W2Mo2S5Se3, I substituting for Se (site 2 of 3) in a sheet, 16.7% I
functional: DFT-PBEsol
remark: doubtful
ionization energy: 3.9 eV

Ti2N2O in Cc, (010) surface, 7.7 Å film
functional: DFT (r2SCAN)
ionization energy: 6.5 eV